Q: What does DD-PBE0 on HSE06 geometries give for a nearest-neighbor Al_Sn–N_O pair in rutile SnO2 (charge -1, spin 1/2, about C2v symmetry, nucleus: Sn with 5 O at 2.07 to 2.09 Å and 1 N at 2.11 Å, 2.11 Å from the atom with the most spin, mean of 2 alike) (remark: the isotropic part lacks core polarization)?
A: The isotropic ¹¹⁹Sn hyperfine coupling a is 466 MHz and the axial ¹¹⁹Sn hyperfine coupling b (A∥ = a + 2b) is 11.3 MHz.